Computed values

| Formula | Space group | System | Method | Valence band maximum below the vacuum level [eV] |
|---|---|---|---|---|
| rhombohedral Zr2Co2GeTe(11-20) slab | R3m, No. 160 | no spin | r²SCAN | 3.8 |